Simulation summary

## Tl$_2$Sr$_3$Br$_2$ (I4/mmm)
r2SCAN+rVV10 results
current spin polarization (I$_{maj}$ − I$_{min}$)/(I$_{maj}$ + I$_{min}$): 0.0 %
root-mean-square Fermi speed ⟨v_F²⟩^(1/2): 7.45 10⁵ m/s
resistivity scaling figure of merit ρ$_0$ × λ: 27.0 10⁻¹⁶ Ω m²
(ρλ)_min (best transport axis): 18.0 10⁻¹⁶ Ω m²
max. eigenvalue of the ω$_p$ tensor: 4.77 eV